r2SCAN meta-GGA gives La5Rh2Pd2 in Cmce an unscreened plasma energy of the conduction electrons of 2.31 eV, a lowest unscreened intraband plasma energy over electric-field directions of 1.83 eV, a lowest bulk plasmon energy of 10.63 eV, a LSPR quality factor −ε′/ε″ (λ = 633 nm) of 0.10, a percentage of solar radiation absorbed by an opaque slab of 40 % and a luminous transmittance T_lum for a 10 nm thin film of 25 %. r²SCAN+rVV10 predicts that CsTiSe2 in C2/c has a V/N of 34.4 A^3/atom.